Computed values

- amorphous indium gallium zinc oxide with an atomic ratio of In:Ga:Zn = 1:1:4, Zn atom (bonded to 5 O; 2.42 Å from the defect) at interstitial H (charge -1; as a hydroxyl; nearest metals Zn at 2.2 Å, Zn at 2.4 Å, Zn at 2.4 Å, Ga at 2.6 Å and In at 2.9 Å): LAK on r2SCAN geometries (remark: such values missed their lab check; a learned potential made the glass; it may ionize in a larger cell; metals trap two of the electrons, and in HSE06 such forms are almost never as stable as charge +1; the sign means little, as η is near 1) electric quadrupole interaction constant C_Q(⁶⁷Zn) 15.2 MHz
- gaseous Ru(C4H6)(CO)2, name: (butadiene)dicarbonylruthenium: ωB97M-V without VV10//ωB97X-D3(BJ) (remark: not checked against measurements) static isotropic electronic polarizability α_iso 16.7 Å^3
- anatase TiO2 with 1 Pb for Ti and 2 Ta for Ti in 8 formula units, lowest arrangement found, stress-free, space group P2: DD-PBE0 on r2SCAN+rVV10 geometries (remark: not checked against measurements) calculated electronic band gap 2.91 eV
- the reaction AlH(acac)* → AlH* + acac* on Ru(0001), acac: acetylacetonate: harmonic transition-state theory on r2SCAN+rVV10//rev-vdW-DF2 (remark: the same calculation in rev-vdW-DF2 missed its lab check on barriers) log₁₀ of the forward rate constant kf (s⁻¹) at 200 °C -0.4, log₁₀ of the forward rate constant kf (s⁻¹) at 300 °C 1.7, log₁₀ of the forward rate constant kf (s⁻¹) at 400 °C 3.2, log10 of the reverse rate constant in s⁻¹ at 300 °C, per site at unit coverages 10.9
- ferroelectric LiTaO3 (space group R3c), B on O's site, with the pure elements as reservoirs: DFT-HSE06 (remark: an unsure finite-size correction; not checked against measurements) formation energy for EF in the middle of the band gap 0.59 eV, defect charge state q (EF at midgap) 5 e, formation energy E_f of the defect with charge +5 for a Fermi level at the top of the valence band -13.13 eV
- AlN, layered hexagonal, buckling suppressed by constraint, cation-site dopants Mg (12.5%) and Mo (4.17%), σ = 0, single SQS configuration, Al40Mg6Mo2N48: DFT-r2SCAN (remark: not checked against measurements) unit-cell dimension a 3.331 angstrom, lattice constant c 4.206 angstrom
- Σ21 (4-21)[11-2] symmetric tilt grain boundary in bcc Mo: PBEsol + Landauer transport (remark: the same calculation in r2SCAN missed its lab check) area-normalized resistance 0.930 fΩ m², 1 − T̄ (T̄ = mean electron transmission probability) 53.8 %, specific Landauer conductance (per unit area) 0.5784 ×10¹⁵ S/m²
- α-Ga2O3, Ag-on-Ga substitution: DD-RSH-CAM most positive thermodynamically stable charge state 2 e, lowest thermodynamically stable charge state -2 e